Q: What does r2SCAN meta-GGA give for rhombohedral lutetium cobalt oxide (Lu6CoO12) in R-3?
A: The magnetic moment is 0.16 μB/atom.

Q: What does DFT (PBEsol) give for tetragonal calcium copper manganese germanide (CaCuMnGe2) in I-4m2?
A: The magnetic moment is 0.60 μB/atom.

Q: What does WC give for hexagonal Hf-Ti-Mn-Al compound Hf2TiMnAl3 in P6mm?
A: The magnetic moment is 0.25 μB/atom.

Task: estimate the DFT (PBEsol) result for Fe4Pt4AlGa in P2/m.
Answer: magnetic moment 1.11 μB/atom

Q: What does r2SCAN meta-GGA give for RuCu2Ag in F-43m?
A: The magnetic moment is 0.45 μB/atom.

Q: What does DFT (PBEsol) give for double perovskite Sr2CrSbO6 in C2/m?
A: The magnetic moment is 0.30 μB/atom.

Q: What does HSE12s give for Mn2RhB2 in Cmmm (+3% shear strain between [010] and [001])?
A: The magnetic moment is 1.72 μB/atom.

Q: What does vdW-DF2 give for CaCrMnP2 in I-4m2 (-1.5% biaxial strain in the (100) plane)?
A: The magnetic moment is 0.60 μB/atom.

Task: estimate the DFT-LDA result for cubic Mn8CN in Fm-3m.
Answer: magnetic moment 2.18 μB/atom

Task: estimate the vdW-DF-cx+U result for trigonal Ba3CaFeRuO9 in P3m1.
Answer: magnetic moment 0.40 μB/atom

Task: estimate the DFT (PBEsol) result for tetragonal ordered LaCoGe0.5Si0.5 in P4mm.
Answer: magnetic moment 0.11 μB/atom

Task: estimate the RS-DDH result for BaSr2NiO4 in C2/c.
Answer: magnetic moment 0.25 μB/atom

Q: What does DFT (PBEsol) give for orthorhombic europium iridium germanide (EuIr2Ge2) in Fmmm?
A: The magnetic moment is 1.37 μB/atom.

Q: What does DFT (PBEsol) give for hexagonal iron telluride (FeTe) in P63/mmc?
A: The magnetic moment is 0.73 μB/atom.

Task: estimate the DFT (PBEsol) result for LaPdMnGe2 in F222.
Answer: magnetic moment 0.74 μB/atom

Q: What does r²SCAN+D3(BJ) give for rhombohedral barium osmium bismuth oxide (Ba2OsBiO6) in R-3 (+1.5% uniaxial strain along [1-100], other dimensions held) (remark: not the ground state)?
A: The magnetic moment is 0.30 μB/atom.